Simulation summary

We ran r²SCAN shifted to the HSE06 gap on rubidium hypophosphite (RbH2PO2) (Pnma, no. 62) and found that its refractive index at 589 nm (along a) is 1.52, its refractive index at 589 nm (along b) is 1.57 and its refractive index at 589 nm (along c) is 1.55.
When TlNp2Br8 (P-1, no. 2) is calculated with r²SCAN+U, the field gradient Vzz (Tl) is -7.78 ×10²¹ V/m² and the field gradient's asymmetry (Tl) is 0.56.
When CsRuSe2 (C2/c) is calculated with r²SCAN+rVV10 shifted to the HSE06 gap, the refractive index at 589 nm (at 33° from a) is 2.78, the refractive index at 589 nm (along b) is 2.79 and the refractive index at 589 nm (at 12° from c) is 4.01.
We ran r²SCAN+rVV10 on Rb2GaNpS5 (Cmc21, no. 36) and found that its volume is 28.4 Å³/atom.
When LiBaPuBr6 (P-31c, no. 163) is calculated with r²SCAN+U, the mean Bader charge (Li) is 0.92 e, the mean Bader charge (Ba) is 1.61 e, the mean Bader charge (Pu) is 1.97 e and the mean Bader charge (Br) is -0.75 e.
We ran r²SCAN+rVV10 on C22H12N2O2S (P-1) and found that its formation energy is -0.03 eV/atom.
When Pd3AgB (Pm-3m) is calculated with DFT (r2SCAN), the formation energy is -0.18 eV/atom.
We ran r²SCAN+rVV10 on La3Ge3Br2 (C2/m, no. 12) (remark: metallic, and in good metals electrons carry most of the heat) and found that its bulk over shear modulus is 1.78, its longitudinal sound speed is 4.19 km/s, its transverse sound speed is 2.38 km/s, its mean sound speed is 2.64 km/s, its Debye temperature is 262 K and its minimum lattice thermal conductivity is 0.55 W/(m K).